Calculated properties

We ran optB88-vdW//rev-vdW-DF2 on the reaction Hf(MeCp)2(NH)* → Hf(MeCp)(NH)* + (MeCp)* on Hf/N-terminated HfN(100) (remark: the same calculation in rev-vdW-DF2 missed its lab check; an adsorbate's ring lies on the surface, and has nearly left its metal) and found that its activation energy from the adsorbed reactant is 0.18 eV.

We ran ωB97X-D3(BJ) on the gas-phase formation of BF3 and HBr from BBrF2 and HF by protonolysis and found that its molar reaction entropy Δ_rS at T = 298 K and p = 1 bar is -7.8 J/(mol K) and its vibrational zero-point term in Δ_rH is -2.7 kJ mol⁻¹.

We ran transition-state theory on r2SCAN+rVV10 with PBEsol's prefactor on a single Ru adatom at a B step (with a triangular microfacet) of Ru(0001), with Sn in every third edge site (remark: this method missed its lab check on barriers; the program warned about an electronic state; functionals disagree on its spin; the slab's magnetism may be an artefact; the added element's arrangement is assumed; the prefactor is assumed, and may be tenfold off) and found that its exchange rate per path for step descent at 25 °C is 2e+06 s⁻¹, its exchange rate per path for step descent at 100 °C is 3.6e+07 s⁻¹, its exchange rate per path for step descent at 250 °C is 9.7e+08 s⁻¹ and its exchange rate per path for step descent at 400 °C is 6.1e+09 s⁻¹.

When N_O with added H near the a-Al2O3/a-InGaZnO4 interface (within non-crystalline InGaZnO4, 6.5 Å from interface no. 1) is calculated with DFT-r2SCAN (remark: one site in one model; the glass itself may hold the carrier; the passivant doesn't stay bonded at the defect; includes a wider rearrangement of the stack; an unsure charge correction; its depth differs with its charge; the same calculation in HSE06 missed its lab check), the thermodynamic transition level ε(+6/+3) relative to the valence band maximum of amorphous InGaZnO4 is 1.08 eV.

When the reaction Cd* + 2 F* + 2 H2(g) → Cd vacancy + CdH2(g) + 2 HF(g) at a top Cd atom (originally bonded to 7 F) on CdF2(111) (surface unit cell of 1.50 nm²) is calculated with rev-vdW-DF2//r2SCAN+rVV10 (remark: r2SCAN+rVV10 missed its lab check on which materials etch), the ΔE_overall per atom removed is 4.21 eV.

We ran HISS on the point defect Cu(Zn) in zincblende zinc telluride (spin magnetic moments of 1 and 0 μB in charge states 0 and -1, respectively) (remark: from an extrapolated curve; such barriers missed their lab check, and real ones can be far lower) and found that its hole capture barrier E_b (classical, CCD, initial charge state q = -1) is 0.04 eV and its Marcus barrier for valence-band hole capture by the -1 charge state is 0.03 eV.

When the point defect Sn(As) in zincblende indium arsenide (F-43m) (charge state +1, 2 unpaired electrons, free-carrier scattering neglected, defect concentration 1 × 10²⁰ cm⁻³) is calculated with HSE06 (partly with r2SCAN force constants) + T-matrix and Boltzmann transport (remark: the same calculation in r2SCAN missed its lab check on dopants that give free carriers; leaves out scattering by the defect's spin or reorientation; rough, as its electronic state depends on the k-points), the mean phonon-defect scattering rate at 0.5 THz (mass perturbation only) is 0.0084 ns⁻¹, the mean phonon-defect scattering rate at 1 THz (mass perturbation only) is 0.23 ns⁻¹, the mean phonon-defect scattering rate at 1.5 THz (mass perturbation only) is 3.7 ns⁻¹ and the mean phonon-defect scattering rate at 2 THz (mass perturbation only) is 2.3 ns⁻¹.

When the CF3C(O)CC(CF3)O* fragmentation step giving CC(CF3)O* + CF3CO* on an Ir(100) slab is calculated with harmonic transition-state theory on r2SCAN+rVV10//rev-vdW-DF2 (remark: the same calculation in rev-vdW-DF2 missed its lab check on barriers), the log10 k_f(200 °C) in s⁻¹ is 1.7, the log10 k_f(300 °C) in s⁻¹ is 3.7, the log10 k_f(400 °C) in s⁻¹ is 5.1 and the log10 of the reverse rate coefficient in s⁻¹ per surface site at 300 °C, for unit coverages of the reacting species is 1.7.

We ran DFT-r2SCAN on the recoil ejection of N from the surface of molybdenum (110) (clean starting surface, added nitrogen coverage 1.2 nm⁻²) (momentum imparted along the outward normal to the topmost atom, N, held to the surface by 4 N-Mo bonds, 0.84 nm² surface cell at 0 K) and found that its mean length of its N-Mo bonds to the surface before the kick is 2.22 Å, its q_Bader of the kicked N (before the kick) is -1.14 e and its average QTAIM charge of the Mo atoms directly bonded to it before the impulse is 0.23 e.

We ran B2GP-PLYP-D3(BJ)//ωB97X-D3(BJ) on the gas-phase ion-pair formation e⁻ + AsH(NEtMe)2 → As(NEtMe)2⁺ + H⁻ + e⁻ (remark: not checked against measurements) and found that its 0 K thermochemical limit for the reaction is 7.86 eV.

We ran r2SCAN+rVV10 on the etch step (*N)SiF3 + HF(g) + NH3(g) → *NH + NH3(g) + SiF4(g) (HF breaking the last Si-N back bond, with NH3 as the proton's relay; once the site has reacted with 2 HF; the site also has a dative bond to *NH2) on β-Si3N4(10-10) slab capped with 4.5 NH2/nm² and 4.5 NH/nm² (1.32 nm² supercell) (remark: not checked against measurements) and found that its energy change on co-adsorbing the two unreacted molecules (negative means bound) is -1.55 eV, its E_rxn (non-interacting products minus non-interacting reactants) is -0.40 eV, its relative energy of the adsorbed product state (separated reactants = 0) is -2.06 eV and its combined desorption energy of the two volatile products is 1.66 eV.

We ran DFT-r2SCAN on an O atom (bonded to 3 Ga; 3.09 Å from the defect) at an O vacancy (charge 0; the missing O was bonded to 4 Ga; nearest metals Ga at 1.9 Å, Ga at 1.9 Å, Ga at 2.4 Å, Ga at 2.8 Å and Ga at 3.1 Å) in non-crystalline In-Ga oxide of metal composition In:Ga = 1:5 (remark: such values missed their lab check; a learned potential made the glass; includes a lasting rearrangement of the glass) and found that its nuclear quadrupole coupling constant C_Q of ¹⁷O is 5.51 MHz and its electric-field-gradient (EFG) asymmetry η is 0.44.

When monoclinic ZrO2 (P21/c) missing 1.56% of its O atoms, with the resulting vacancies uncompensated (in-plane lattice fixed to that of the (111)-oriented polar phase under 0% biaxial strain, own lowest-energy orientation, Zr32O63 supercell) is calculated with DFT (LDA) (remark: not checked against measurements; the monoclinic phase is strongly distorted), the energy difference from the polar Pca2_1 film, E − E_film(Pca2_1) is 61.5 meV per formula unit.

We ran rev-vdW-DF2 on solid Mo(C5HF6O2)3 (molecular crystal in the P-3 structure, primitive cell of 6 formula units) (remark: this method missed its lab check on differences between like compounds; this functional's sublimation energies depend on the pseudopotentials) and found that its ΔE_sub (static, no vibrations) is 125.3 kJ mol⁻¹, its enthalpy of sublimation at 298 K, estimated as the static sublimation energy minus 2RT is 120.3 kJ mol⁻¹, its static sublimation energy without molecular relaxation is 130.4 kJ mol⁻¹ and its molecular relaxation energy (gas-phase minimum minus isolated molecule at its crystal geometry) is -5.2 kJ mol⁻¹.

When the elementary step SiH2Cl2* → SiH2Cl* + Cl* on the Co/Si-terminated CoSi(100) surface precovered by 1.3 iPr-amd nm⁻² (1.56 nm² cell, iPr-amd: N,N'-diisopropylacetamidinate) is calculated with RPBE//rev-vdW-DF2 (remark: it may split as it lands; the barrier may be too high, as the path starts above the reactants' lowest state), the activation energy from the adsorbed reactant is 0.64 eV.

We ran r2SCAN + transition-state theory with a kT/h prefactor on an N vacancy near the interface of SiO2 on polar GaN surfaces (3.9 Å into the GaN from interface 1, the Ga face, (0001), of GaN against SiO2, total charge +1, reaction: the N vacancy + H2 → 2 H on its cations) (remark: one path at one site in one model; the H2 is bound to the site; the products have a lower arrangement; not checked against measurements) and found that its log10(k_rev/s⁻¹) with zero-point energy correction at 125 °C is -11.2 and its log10(k_rev/s⁻¹) with zero-point energy correction at 400 °C is -1.1.

When Al-doped InP (F-43m, 6.1×10²⁰ cm⁻³, 3.12% of In sites substituted) (ordered doping with neutral centers, lattice parameters constrained to undoped r2SCAN+rVV10 values, excluding spin-orbit coupling) is calculated with LAK on r2SCAN geometries (remark: the same calculation in HSE06 missed its lab check), the calculated dopant-induced band-gap change ΔE_g between host-derived band edges is 0.025 eV.

When an In atom (bonded to 5 O; to 6 O without the defect; 3.12 Å from the defect) at two interstitial H from a split H2 (charge 0; as one H on metal and a hydroxyl; the metals nearest to either H are In at 1.7 Å, Ga at 2.5 Å, In at 2.7 Å, In at 2.8 Å and In at 3.0 Å) in non-crystalline In-Ga oxide of metal composition In:Ga = 2:1 is calculated with HSE06 on r2SCAN geometries (remark: such values missed their lab check, which had only other elements; a learned potential made the glass), the ¹¹⁵In NMR quadrupolar coupling parameter C_Q is 248 MHz.

When Lu on Hf's site next to Si on Hf's site in monoclinic HfO2 (P21/c) (charge -1, atom: O with 1 Si at 1.63 Å, 1 Hf at 2.04 Å and 1 Lu at 2.25 Å, 1.6 Å from the defect) is calculated with DFT-r2SCAN, the net Bader charge on O in the ground state is -1.50 e and the shift in the QTAIM atomic charge of O from its value in the defect-free crystal is -0.20 e.

We ran r2SCAN+rVV10 on a neutral C atom on As's site in clean GaAs(110), strained by +3.0% in its plane (1.44 nm² cell) and found that its net atomic charge of C from Bader analysis, top layer is -1.19 e, its Bader charge of C in the first subsurface layer is -1.42 e, its C Bader charge, third atomic layer is -1.40 e, its atoms-in-molecules charge of C, fourth atomic layer is -1.40 e and its Bader charge of the C atom in the sixth atomic layer is -1.40 e.

When the gas-phase reaction MoH2Cp2 + C6H5OH → MoH2(OC6H5)Cp + CpH (second reactant: a molecular model of a phenolic hydroxyl; surface modeled: an oxidised carbon mask, or a resist) is calculated with r2SCAN-D4//ωB97X-D3(BJ) (remark: not checked against measurements), the ΔH_r(T = 298 K) is 135.2 kJ mol⁻¹.

When an ordered monolayer of the carboxylic acid C11H5F17O2 (R-COOH → RCOO* + ½ H2, R = 1H,1H,2H,2H-perfluorodecyl) on bare Nb(110) (2.61 molecules per nm², 1 per cell) is calculated with rev-vdW-DF2 (remark: this kind of calculation missed its lab check; a carboxylate has bent over, and binds through its carbon too), the height of the monolayer's topmost atom above that of the uncoated surface, excluding hydrogen atoms is 11.9 Å.

When a Zn atom (bonded to 4 O; 3.04 Å from the defect) at interstitial H (charge +1; as a hydroxyl; nearest metals Zn at 2.3 Å, Zn at 2.4 Å, Zn at 2.6 Å, In at 2.8 Å and Zn at 3.0 Å) in amorphous indium gallium zinc oxide with an atomic ratio of In:Ga:Zn = 5:1:3 is calculated with LAK on r2SCAN geometries (remark: such values missed their lab check; a learned potential made the glass; the sign means little, as η is near 1), the ⁶⁷Zn quadrupole coupling constant (C_Q) is -13.8 MHz.

When a nearest-neighbor C(O)–Hf(Zr) pair in baddeleyite (zirconia) (charge +4, at a 3-fold site of O, C1 symmetry, local vibrational mode: the highest of 3) is calculated with RPBE at r2SCAN's lattice (remark: its lab check passed, but had no case like this; the structure may be metastable in r2SCAN), the harmonic wavenumber ν̃ is 1275 cm⁻¹.

We ran RPBE//r2SCAN+rVV10 on the etch step (*CH2)2(*O)SiF + HF(g) + NH3(g) → (*CH2)(*O)SiF2 + *CH3 + NH3(g) (HF breaking the Si-C back bond, with NH3 as the proton's relay; CH2 in place of two of the site's O neighbours) on α-cristobalite SiO2(101) with 4.9 single silanols per nm² (1.63 nm² cell) (remark: r2SCAN+rVV10 missed its lab check on barriers; a higher saddle may lie on the way; the saddle covers only a later part of the step; the saddle covers only part of the step) and found that its activation energy of the reverse reaction, measured from the adsorbed products is 1.73 eV.

We ran HSE06+D3(BJ)//r2SCAN+rVV10 on the Si adatom on single-layer 1T-HfSe2 (remark: not checked against measurements; the program warned about an electronic state; may depend on the cell and k-mesh) and found that its adsorption energy relative to the free atom (negative = bound) is -2.351 eV.

We ran ωB97X-D3(BJ) on the transition state of the gas-phase protolysis NbH2Cl3 + H2 → NbH3Cl2 + HCl (singlet path) and found that its imag. freq. (abs. value) is 236 cm⁻¹, its additional inter-reactant Nb–H bond distance is 2.25 Å, its MBO of the extra Nb–H bond between the two reactants is 0.14 and its Hirshfeld fragment charge (first reactant) is -0.01 e.

When the splitting of adsorbed TaF5 into adsorbed TaF4 and one fluorine adatom on Si-terminated TaSi2(10-12) with silicon predeposited at an areal density of 15.7 atoms/nm² (1.53 nm² surface supercell) is calculated with RPBE//rev-vdW-DF2 (remark: this method puts whole depositions too far uphill; the surface itself rearranges; the layer rearranges into a lower form than its reference; an adsorbed state may be short-lived; the layer has a lower arrangement that the search missed; the layer is metastable), the Δ_rE for separately adsorbed species is -0.08 eV.

We ran DFT-r2SCAN on an O atom (bonded to 1 In and 2 Ga at 1.86 to 2.19 Å) in amorphous In-Ga oxide (In:Ga = 1:2) (defect-free, quenched sample 5) (remark: such values missed their lab check; a learned potential made the glass) and found that its nuclear quadrupole coupling constant C_Q of ¹⁷O is 6.15 MHz and its electric-field-gradient (EFG) asymmetry η is 0.13.

We ran r2SCAN on HSE06 geometries on vanadium (V, which isn't a vacancy) on Si's site next to interstitial H in 4H-SiC (P63mc) (4H polytype, charge -2, spin 1, on the quasi-cubic site of Si, about Cs symmetry, nucleus: Si with 4 C at 1.84 to 1.96 Å and 1 H at 1.86 Å, 2.97 Å from the atom with the most spin) and found that its atomic spin population (Voronoi partitioning) is 0.010 electrons.

When the band of the scissor of SiH2 bonded to C and Si (one mode per cell) at the reacting site after the step SiH3CH3(g) → SiH2CH3* + H* (at the two atoms of one dimer (bare Si and bare Si)) on bare Si0.25Ge0.75(001)-2×1 (2.5 nm² supercell) is calculated with DFT-PBEsol (remark: not checked against measurements; the product may have lower forms; rough, from few k-points), the total in-plane IR intensity per cell (both components added) is 85 km/mol.

When a nearest-neighbor F(O)–Zr(Sc) pair in bixbyite scandium oxide (charge 0, on the Sc site with 6 O at 2.08 to 2.16 Å, atom: F with 3 Sc at 2.14 to 2.27 Å, 1 Zr at 2.64 Å and 4 O at 2.66 to 2.76 Å, part of the defect) is calculated with PBEsol ΔSCF on r2SCAN geometries (remark: such values missed their lab check, which had only other elements), the F 1s core-level binding energy shift relative to substitutional F on the O site in charge state +1 is -0.65 eV.